Computed values

Formula  Symmetry  System  Method  Remark  Result  measured
Nb3Pd2  I4/mmm, No. 139  biaxial ε∥ = +1.5%, (001) plane  PET-OMat-S (machine-learned potential)  -  volume 17.2 Å³ per atom  -
BeAl2SiAs4  I-42m  -  r2SCAN meta-GGA  -  volume 20.9 Å³ per atom  -
InGa3P4  Amm2  on the lattice of InGa3As4  HSE06 hybrid DFT  -  calculated band gap 1.27 eV  -
Lu2C3N6  R32, No. 155  biaxial ε∥ = +1.5%, (10-10) plane  HSE06 hybrid DFT  -  calculated band gap 4.84 eV  -
BaB2HfO6  R-3, No. 148  +2% uniaxial strain parallel to [11-20]  r2SCAN meta-GGA  -  energy relative to the unstrained cell 3.033 meV/atom; uniaxial stress, positive in tension 3.800 GPa  -
HfSn2S6  R-3, No. 148  at 0.5 gigapascals  optB88-vdW  -  volume 23.0 Å³ per atom  -
SrAl2S2Se2  Cccm, No. 66  -  GGA-PBEsol  -  transverse speed of sound in a polycrystal 2.542 km/s; elastic Debye temperature 289.2 K  -
Cs3SbTe3  R3m, No. 160  -  HSE06 hybrid DFT  -  calculated band gap 2.02 eV  -
Mg2AgInSe4  I-42m, No. 121  -  r2SCAN meta-GGA  without LO-TO splitting  highest zone-center phonon 278 cm⁻¹  -
Ta4CN  C2/m, No. 12  -  SevenNet-0 (machine-learned potential)  without LO-TO splitting  highest zone-center phonon 607 cm⁻¹  -
Sr3TiAl2O9  P-3m1  -  HSE06 hybrid DFT  -  bulk modulus 174 GPa  -
Al2CS  P-4m2, No. 115  at 6 gigapascals  M11  -  calculated band gap 5.83 eV  -
AlRh  Cmmm, No. 65  -  BEEF-vdW  -  density of states within about 0.4 eV of the Fermi level 0.367 states/eV per atom  -
B2 ScCo  -  -  DFT-LDA  -  largest spin moment on one atom 0.000 μB  -
Co5In3  Im-3m  -  GGA-PBEsol  -  density of states within about 0.4 eV of the Fermi level 1.184 states/eV per atom; spin polarisation near the Fermi level -53.03 %; shear modulus (Hill average) 60.65 GPa; Young's modulus (Hill average) 161.5 GPa; elastic constant C11 200.2 GPa; elastic constant C12 139.2 GPa  -
Mg2CuIn  Cmmm  -  r2SCAN+rVV10  -  volume 18.7 Å³ per atom  -
WRu3  Pm-3m  -  GGA-PBEsol  -  formation energy -0.03 eV per atom  -
LiNbOsGe  F-43m, No. 216  -  N12  -  volume 13.9 Å³ per atom  -
In2PSb  Cm  -  vdW-DF-cx  -  calculated band gap 0.00 eV  -
ZrSn2S4Se2  P3m1, No. 156  -  optB88-vdW  -  volume 24.5 Å³ per atom  -
Nb8Sn  Fmmm, No. 69  -  r2SCAN meta-GGA  without LO-TO splitting  highest zone-center phonon 221 cm⁻¹  -
FeWB4  Immm, No. 71  -  GGA-PBEsol  -  bulk modulus 291 GPa  -
Ti2PdNiZn2In2  P-4m2  on the lattice of Zr2PdNiZn2In2  r2SCAN meta-GGA  -  mean distance to the nearest neighbour 2.791 Å; mean distance from the Ti site to its 14 nearest neighbours 2.998 Å  -
CaPb2SnTe4  P4/mmm, No. 123  biaxial ε∥ = +2.4%, (001) plane  GGA-PBEsol  without LO-TO splitting  highest zone-center phonon 153 cm⁻¹  -
In5As2Sb3  R3m, No. 160  biaxial ε∥ = -0.75%, (11-20) plane  r2SCAN0  -  calculated smallest direct gap 0.626 eV  unstrained InAs0.4Sb0.6 (alloy, F-43m): optical gap = 0.1 eV (298 K, approximate composition of gap minimum; may be raised by Moss-Burstein shift, optical absorption)
Ba2AuP  R-3m, No. 166  -  GW (G0W0 from r2SCAN)  -  calculated band gap 1.24 eV  -
Ti3Pd  Pm-3n  -  HSE06 hybrid DFT  -  lowest optical phonon at the zone centre (negative if imaginary) 138.8 cm⁻¹  -
ZrV2S4Se2  P-3m1, No. 164  biaxial ε∥ = -0.75%, (0001) plane  HSE06 hybrid DFT  -  magnetic moment 0.22 μB per atom  -
SrCa2TeSe2  Cm  -  mBEEF  doubtful  electron effective mass 0.41 electron masses  -
calcium hydride  P42/mnm, No. 136  -  GGA-PBEsol  -  formation energy -0.47 eV per atom  CaH2 (Pnma): formation enthalpy = -181.5 kJ/mol (single crystal, 298 K)
SrHfV2O8  C2/m, No. 12  -1.5% uniaxial strain parallel to [001]  PET-OMat-S (machine-learned potential)  -  volume 16.0 Å³ per atom  -
Ga2TaAsO8  Cmmm, No. 65  -3.6% equibiaxial strain in (010), other strain components zero  EV93  -  mean electronic relative permittivity 4.378; long-wavelength refractive index (mean over directions) 2.092  -